Relaxed structures from a DFT study of BHN(C(CH3)(NCH3))(CH3) adsorbed on Ru(10-11)

They can include metastable forms and reference structures, such as a clean host or a free molecule. Learned potentials proposed many of the starting structures, and made any amorphous part.

A slab (BC4H10N2Ru56), relaxed in rev-vdW-DF2 with the first 28 atoms held:
73
Lattice="9.7555 0 0 -4.8777 9.4871 0 0 0 25" pbc="T T F"
Ru 3.493 0 6
Ru 8.371 1.355 6
Ru 3.493 2.711 6
Ru -1.385 4.066 6
Ru 3.493 5.421 6
Ru -1.385 6.777 6
Ru 3.493 8.132 6
Ru 0.866 0 6.343
Ru 5.743 1.355 6.343
Ru 0.866 2.711 6.343
Ru 5.744 4.066 6.343
Ru 0.866 5.421 6.343
Ru 5.744 6.777 6.343
Ru 0.866 8.132 6.343
Ru 7.241 0 8.058
Ru 2.363 1.355 8.058
Ru 7.241 2.711 8.058
Ru 2.363 4.066 8.058
Ru -2.515 5.421 8.058
Ru 2.363 6.777 8.058
Ru -2.515 8.132 8.058
Ru 4.614 0 8.401
Ru -0.264 1.355 8.401
Ru 4.614 2.711 8.401
Ru -0.264 4.066 8.401
Ru 4.614 5.421 8.401
Ru -0.264 6.777 8.401
Ru 4.614 8.132 8.401
Ru 6.088 1.362 10.148
Ru 6.116 4.063 10.107
Ru 1.207 5.434 10.143
Ru 1.222 8.131 10.12
Ru 1.242 0.016 10.157
Ru 1.218 2.719 10.155
Ru 6.118 6.773 10.167
Ru 3.464 1.37 10.49
Ru 8.348 2.714 10.484
Ru 3.464 4.081 10.495
Ru -1.403 5.423 10.482
Ru 3.473 6.778 10.475
Ru -1.402 8.147 10.473
Ru 3.484 9.485 10.483
Ru 5.022 0.015 12.126
Ru 0.124 1.381 12.139
Ru 4.996 2.705 12.137
Ru 0.132 4.094 12.149
Ru 0.129 6.774 12.13
Ru 5.008 8.171 12.145
Ru 5 5.402 12.163
Ru 7.216 1.372 12.418
Ru 2.334 2.708 12.429
Ru 7.202 4.046 12.409
Ru 2.361 0.052 12.526
Ru 2.377 5.405 12.53
Ru 2.325 8.163 12.454
Ru -2.485 6.748 12.558
B 3.99 6.796 13.467
H 2.675 6.837 13.857
N 4.964 7.661 14.233
N -2.415 8.152 14.151
C -3.412 7.179 14.403
H -0.556 8.966 14.701
H 3.549 9.029 14.985
C -1.313 8.286 15.117
C 4.546 8.65 15.247
H 0.374 0.006 15.255
H -0.826 7.322 15.334
H 5.721 5.43 15.452
H -2.279 5.69 15.507
C 6.504 6.197 15.541
H -1.703 8.721 16.054
H 4.513 8.174 16.242
H -3.351 6.692 16.525

A slab (BC4H10N2Ru56), relaxed in rev-vdW-DF2 with the first 28 atoms held:
73
Lattice="9.7555 0 0 -4.8777 9.4871 0 0 0 25" pbc="T T F"
Ru 3.493 0 6
Ru 8.371 1.355 6
Ru 3.493 2.711 6
Ru -1.385 4.066 6
Ru 3.493 5.421 6
Ru -1.385 6.777 6
Ru 3.493 8.132 6
Ru 0.866 0 6.343
Ru 5.743 1.355 6.343
Ru 0.866 2.711 6.343
Ru 5.744 4.066 6.343
Ru 0.866 5.421 6.343
Ru 5.744 6.777 6.343
Ru 0.866 8.132 6.343
Ru 7.241 0 8.058
Ru 2.363 1.355 8.058
Ru 7.241 2.711 8.058
Ru 2.363 4.066 8.058
Ru -2.515 5.421 8.058
Ru 2.363 6.777 8.058
Ru -2.515 8.132 8.058
Ru 4.614 0 8.401
Ru -0.264 1.355 8.401
Ru 4.614 2.711 8.401
Ru -0.264 4.066 8.401
Ru 4.614 5.421 8.401
Ru -0.264 6.777 8.401
Ru 4.614 8.132 8.401
Ru 6.106 1.358 10.123
Ru 1.23 5.426 10.148
Ru 6.102 6.785 10.133
Ru 1.22 8.134 10.148
Ru 1.214 0.008 10.15
Ru 1.237 2.705 10.152
Ru 6.101 4.072 10.166
Ru 3.487 1.335 10.461
Ru -1.372 2.732 10.49
Ru 3.471 4.07 10.478
Ru -1.388 5.41 10.491
Ru 3.486 6.774 10.493
Ru -1.413 8.143 10.476
Ru 3.464 9.481 10.48
Ru 5.009 0.011 12.138
Ru 0.094 1.326 12.141
Ru 5.03 2.704 12.141
Ru 0.082 6.832 12.124
Ru 4.989 8.148 12.14
Ru 0.143 4.096 12.192
Ru 4.986 5.407 12.236
Ru 7.212 1.356 12.416
Ru 7.257 4.041 12.443
Ru -2.544 6.817 12.425
Ru 2.331 8.149 12.421
Ru -2.546 9.46 12.42
Ru 2.31 5.483 12.502
Ru 2.363 2.62 12.553
B 3.719 4.133 13.384
H 6.385 5.44 13.448
N 1.096 4.589 14.014
C 1.674 3.343 14.445
N 3.098 3.339 14.488
H 0.082 6.326 14.65
C 0.445 5.378 15.076
H -0.141 2.494 15.178
H 4.902 2.539 15.163
H 3.501 1.475 15.447
H 1.282 1.482 15.468
C 0.923 2.518 15.456
C 3.844 2.518 15.454
H -0.419 4.842 15.502
H 1.174 5.607 15.874
H 1.016 2.938 16.474
H 3.724 2.947 16.462

A slab (BC4H10N2Ru56), relaxed in rev-vdW-DF2 with the first 28 atoms held:
73
Lattice="9.7555 0 0 -4.8777 9.4871 0 0 0 25" pbc="T T F"
Ru 3.493 0 6
Ru 8.371 1.355 6
Ru 3.493 2.711 6
Ru -1.385 4.066 6
Ru 3.493 5.421 6
Ru -1.385 6.777 6
Ru 3.493 8.132 6
Ru 0.866 0 6.343
Ru 5.743 1.355 6.343
Ru 0.866 2.711 6.343
Ru 5.744 4.066 6.343
Ru 0.866 5.421 6.343
Ru 5.744 6.777 6.343
Ru 0.866 8.132 6.343
Ru 7.241 0 8.058
Ru 2.363 1.355 8.058
Ru 7.241 2.711 8.058
Ru 2.363 4.066 8.058
Ru -2.515 5.421 8.058
Ru 2.363 6.777 8.058
Ru -2.515 8.132 8.058
Ru 4.614 0 8.401
Ru -0.264 1.355 8.401
Ru 4.614 2.711 8.401
Ru -0.264 4.066 8.401
Ru 4.614 5.421 8.401
Ru -0.264 6.777 8.401
Ru 4.614 8.132 8.401
Ru 6.084 1.355 10.142
Ru 1.23 2.727 10.145
Ru 1.2 5.436 10.109
Ru 1.208 8.129 10.096
Ru 1.23 0.012 10.155
Ru 6.093 4.076 10.157
Ru 6.098 6.769 10.157
Ru 8.34 0.006 10.482
Ru 3.469 1.362 10.479
Ru 8.345 2.699 10.489
Ru 3.475 4.095 10.514
Ru -1.424 5.413 10.473
Ru 3.465 6.783 10.496
Ru -1.411 8.134 10.472
Ru 5.02 2.698 12.147
Ru 0.161 4.088 12.136
Ru 0.137 6.784 12.122
Ru 0.155 9.471 12.129
Ru 0.132 1.388 12.197
Ru 4.973 5.464 12.242
Ru 5.06 8.132 12.152
Ru 2.427 0.015 12.436
Ru 2.369 2.704 12.429
Ru 7.224 4.075 12.426
Ru -2.472 6.756 12.44
Ru 7.206 1.367 12.465
Ru 2.326 5.41 12.518
Ru 2.357 8.132 12.524
B 8.809 0.002 13.472
H -0.26 1.135 13.892
N 3.766 5.92 13.951
C 3.343 7.297 14.233
N 4.437 8.296 14.234
H 4.261 4.043 14.76
C 3.94 5.029 15.119
H -3.603 9.114 15.124
H -3.754 7.343 15.298
C 5.444 8.292 15.306
H 1.578 6.764 15.381
C 2.433 7.45 15.448
H 2.039 8.475 15.486
H 3.001 4.912 15.683
H 4.717 5.427 15.795
H 4.965 8.439 16.288
H 2.969 7.252 16.395

A slab (BC4H10N2Ru56), relaxed in rev-vdW-DF2 with the first 28 atoms held:
73
Lattice="9.7555 0 0 -4.8777 9.4871 0 0 0 25" pbc="T T F"
Ru 3.493 0 6
Ru 8.371 1.355 6
Ru 3.493 2.711 6
Ru -1.385 4.066 6
Ru 3.493 5.421 6
Ru -1.385 6.777 6
Ru 3.493 8.132 6
Ru 0.866 0 6.343
Ru 5.743 1.355 6.343
Ru 0.866 2.711 6.343
Ru 5.744 4.066 6.343
Ru 0.866 5.421 6.343
Ru 5.744 6.777 6.343
Ru 0.866 8.132 6.343
Ru 7.241 0 8.058
Ru 2.363 1.355 8.058
Ru 7.241 2.711 8.058
Ru 2.363 4.066 8.058
Ru -2.515 5.421 8.058
Ru 2.363 6.777 8.058
Ru -2.515 8.132 8.058
Ru 4.614 0 8.401
Ru -0.264 1.355 8.401
Ru 4.614 2.711 8.401
Ru -0.264 4.066 8.401
Ru 4.614 5.421 8.401
Ru -0.264 6.777 8.401
Ru 4.614 8.132 8.401
Ru 6.098 1.356 10.143
Ru 6.093 4.071 10.148
Ru 1.234 8.136 10.133
Ru 1.244 0.01 10.166
Ru 1.211 2.713 10.16
Ru 1.213 5.431 10.153
Ru 6.117 6.776 10.179
Ru 8.38 0.004 10.495
Ru 3.465 1.366 10.482
Ru 8.347 2.713 10.485
Ru 3.463 4.059 10.486
Ru -1.41 5.413 10.478
Ru 3.493 6.783 10.476
Ru -1.404 8.132 10.461
Ru 5.034 0.008 12.116
Ru 4.997 2.701 12.145
Ru 0.118 4.097 12.137
Ru 4.986 5.393 12.133
Ru 0.137 6.769 12.113
Ru 0.099 1.423 12.222
Ru 4.985 8.093 12.172
Ru 7.186 1.369 12.419
Ru 2.372 2.769 12.429
Ru 7.196 4.056 12.425
Ru 2.336 5.43 12.424
Ru 2.323 8.127 12.399
Ru 2.442 0.054 12.561
Ru -2.491 6.721 12.582
B 0.695 0.088 13.715
H -0.1 1.116 14.004
N -2.113 8.086 14.092
N 5.291 8.268 14.352
C -3.289 7.408 14.472
H -0.113 8.561 14.527
H 3.346 8.746 14.946
C -0.994 8.144 15.04
H 3.751 7.016 15.11
C 4.138 8.037 15.235
H -0.728 7.147 15.424
H -2.408 5.772 15.545
H 5.584 5.789 15.577
C -3.282 6.431 15.618
H -1.265 8.808 15.879
H 4.413 8.213 16.288
H -3.259 6.943 16.599

A slab (BC4H10N2Ru56), relaxed in rev-vdW-DF2 with the first 28 atoms held:
73
Lattice="9.7555 0 0 -4.8777 9.4871 0 0 0 25" pbc="T T F"
Ru 3.493 0 6
Ru 8.371 1.355 6
Ru 3.493 2.711 6
Ru -1.385 4.066 6
Ru 3.493 5.421 6
Ru -1.385 6.777 6
Ru 3.493 8.132 6
Ru 0.866 0 6.343
Ru 5.743 1.355 6.343
Ru 0.866 2.711 6.343
Ru 5.744 4.066 6.343
Ru 0.866 5.421 6.343
Ru 5.744 6.777 6.343
Ru 0.866 8.132 6.343
Ru 7.241 0 8.058
Ru 2.363 1.355 8.058
Ru 7.241 2.711 8.058
Ru 2.363 4.066 8.058
Ru -2.515 5.421 8.058
Ru 2.363 6.777 8.058
Ru -2.515 8.132 8.058
Ru 4.614 0 8.401
Ru -0.264 1.355 8.401
Ru 4.614 2.711 8.401
Ru -0.264 4.066 8.401
Ru 4.614 5.421 8.401
Ru -0.264 6.777 8.401
Ru 4.614 8.132 8.401
Ru 1.221 0 10.129
Ru 6.105 1.365 10.145
Ru 6.1 6.787 10.117
Ru 1.235 8.132 10.145
Ru 1.223 2.713 10.158
Ru 6.107 4.071 10.161
Ru 1.215 5.439 10.161
Ru 8.351 0.015 10.478
Ru 3.47 1.347 10.486
Ru 8.348 2.728 10.483
Ru 3.475 4.057 10.465
Ru -1.409 5.434 10.492
Ru 3.462 6.778 10.458
Ru -1.404 8.125 10.494
Ru 0.137 1.356 12.136
Ru 5.037 2.735 12.134
Ru 0.158 4.032 12.136
Ru 4.963 5.426 12.108
Ru 5.005 8.128 12.122
Ru 5.026 0.026 12.168
Ru 0.163 6.745 12.331
Ru 7.235 1.368 12.427
Ru 2.364 2.715 12.426
Ru 2.4 5.397 12.432
Ru 2.41 8.14 12.431
Ru 2.325 0.035 12.503
Ru 7.257 4.054 12.514
Ru -2.586 6.8 12.49
B -1.153 8.075 13.477
H -1.028 9.422 13.719
N -1.998 5.492 13.989
C -0.59 5.792 14.201
N -0.358 7.199 14.401
H -0.082 3.821 14.898
H 5.905 5.394 14.988
H 1.223 5 15.12
C 0.134 4.868 15.16
C -2.787 5.475 15.242
H 0.74 8.762 15.245
H 1.57 7.186 15.304
C 0.595 7.686 15.406
H -2.622 6.41 15.807
H 7.252 4.613 15.869
H -0.205 5.044 16.198
H 0.192 7.508 16.416
